Calculated properties

compound & system & functional & remark & initial-state indium 1s core-electron binding energy minus its mean value in the film without defects [eV] & initial-state In 1s core-level binding energy shift relative to the same atom in the defect-free structure [eV] \\
\hline
amorphous InGaZnO4 (cooled at 270 K/ps) & In atom (with a share of the trapped electrons; neighbours O at 2.05, 2.12, 2.17 and 2.18 Å; nearest metal In at 3.05 Å; 4.28 Å from the defect) at interstitial H (charge -1; as a hydroxyl; nearest metals Zn at 2.3 Å, In at 2.5 Å, In at 2.6 Å, In at 2.7 Å and In at 2.9 Å) & r2SCAN & not checked against measurements; a learned potential made the glass; metals trap two of the electrons, and in HSE06 such forms are almost never as stable as charge +1; without the cell's charged background, about 0.2 eV higher per unit of positive charge; with the core hole its sign may differ & 0.11 & 0.31 \\